Simulation summary

1. orthorhombic Hf3Co2Ge3 [No. 63]: SevenNet-0 (machine-learned potential) shear modulus (Hill average) 39.62 GPa, Young's modulus (Hill average) 110.0 GPa, highest zone-centre vibration of the computed cell 280.4 cm⁻¹, Poisson's ratio (Hill average) 0.389, longitudinal speed of sound in a polycrystal 4.398 km/s, transverse speed of sound in a polycrystal 1.877 km/s
2. orthorhombic Au8In2Ge [No. 71]: PET-MAD-S 1.6 (machine-learned potential) shear modulus (Hill average) 12.23 GPa, Young's modulus (Hill average) 35.24 GPa, Poisson's ratio (Hill average) 0.441, longitudinal speed of sound in a polycrystal 2.791 km/s, transverse speed of sound in a polycrystal 0.908 km/s, elastic Debye temperature 115.1 K
3. orthorhombic LiCd2La3Pd3 [No. 38]: PET-OMAD-S (machine-learned potential) shear modulus (Hill average) 22.28 GPa, Young's modulus (Hill average) 60.08 GPa, highest zone-centre vibration of the computed cell 314.4 cm⁻¹, energy of mixing from LiLaPd and CdLaPd in the P-62m structure -8.098 meV/atom, Poisson's ratio (Hill average) 0.348, longitudinal speed of sound in a polycrystal 3.483 km/s
4. orthorhombic Hf2ZrPt3Al3 [No. 38]: PBEsol+SOC shear modulus (Hill average) 49.19 GPa, Young's modulus (Hill average) 134.8 GPa, highest zone-centre vibration of the computed cell 354.2 cm⁻¹, Poisson's ratio (Hill average) 0.370, longitudinal speed of sound in a polycrystal 4.465 km/s, transverse speed of sound in a polycrystal 2.029 km/s
5. rhombohedral Sc2SbTe [No. 160]: PET-OMat-S (machine-learned potential) shear modulus (Hill average) 32.22 GPa, Young's modulus (Hill average) 82.31 GPa, elastic constant C11 95.64 GPa, elastic constant C12 35.52 GPa, elastic constant C13 47.48 GPa, elastic constant C33 105.4 GPa
6. orthorhombic La2Zn7Ag [No. 38]: PET-OMat-S (machine-learned potential) shear modulus (Hill average) 13.96 GPa, Young's modulus (Hill average) 39.06 GPa, highest zone-centre vibration of the computed cell 207.7 cm⁻¹, Poisson's ratio (Hill average) 0.399, longitudinal speed of sound in a polycrystal 3.481 km/s, transverse speed of sound in a polycrystal 1.425 km/s
7. orthorhombic AlSI [No. 31]: rVV10 shear modulus (Hill average) 12.99 GPa, Young's modulus (Hill average) 32.30 GPa, Poisson's ratio (Hill average) 0.244
8. orthorhombic Fe2CoNi [No. 47]: MACE-MPA-0 (machine-learned potential) shear modulus (Hill average) 50.44 GPa, Young's modulus (Hill average) 135.8 GPa, Poisson's ratio (Hill average) 0.346, longitudinal speed of sound in a polycrystal 5.082 km/s, transverse speed of sound in a polycrystal 2.466 km/s, elastic Debye temperature 365.7 K
9. orthorhombic TiPt2 [No. 71]: MEAM (force field) shear modulus (Hill average) 77.94 GPa, Young's modulus (Hill average) 210.7 GPa, Poisson's ratio (Hill average) 0.352, longitudinal speed of sound in a polycrystal 4.665 km/s, transverse speed of sound in a polycrystal 2.230 km/s, elastic Debye temperature 299.6 K
10. monoclinic BaCuCrTe3 [No. 11]: DFT (PBEsol) shear modulus (Hill average) 21.07 GPa, Young's modulus (Hill average) 53.81 GPa, largest spin moment on one atom 3.051 μB, Poisson's ratio (Hill average) 0.277, longitudinal speed of sound in a polycrystal 3.238 km/s, transverse speed of sound in a polycrystal 1.798 km/s
11. orthorhombic ordered CsRbTe0.5Se0.5 [No. 74]: DFT (PBEsol) shear modulus (Hill average) 5.48 GPa, Young's modulus (Hill average) 14.45 GPa, highest zone-centre vibration of the computed cell 94.89 cm⁻¹, energy of mixing from CsRbTe and CsRbSe in the P4/nmm structure 5.428 meV/atom, Poisson's ratio (Hill average) 0.319, longitudinal speed of sound in a polycrystal 2.373 km/s
12. orthorhombic Y2Cu2O2SeS [No. 74]: MACE-MPA-0+D3(BJ) (machine-learned potential) shear modulus (Hill average) 33.80 GPa, Young's modulus (Hill average) 88.71 GPa, highest zone-centre vibration of the computed cell 566.2 cm⁻¹, energy of mixing from YCuOSe and YCuOS in the P4/nmm structure 5.109 meV/atom, Poisson's ratio (Hill average) 0.312, longitudinal speed of sound in a polycrystal 4.533 km/s